DFT results

compound  symmetry  functional  remark  result
TlTiHF6  P1  HSE06  -  theoretical band gap Eg 4.96 eV
FeZn5  Cmmm  r2SCAN  metallic, and in good metals electrons carry most of the heat  bulk-to-shear modulus ratio 1.87; longitudinal elastic wave velocity (vl) 4.87 km s⁻¹; sound velocity vT (shear mode) 2.72 km s⁻¹; average acoustic velocity 3.03 km s⁻¹; TD 380 K; glass limit of κ_lat 1.0 W/(m K)
RbPuVS4  P21/m  r2SCAN+rVV10  -  effective DOS Nv (T = 300 K) 5.5e+20 per cm³; VB1–VB2 splitting in the spin channel of the VBM 0.00 eV; absolute energy difference between the majority- and minority-spin VBMs 1.64 eV
Ti6ZnIn  P4/mmm  r2SCAN  -  minimum Ti–Ti interatomic distance 2.83 Å; Ti–Zn nearest-neighbor distance 2.83 Å; Ti–In nearest-neighbor distance 2.91 Å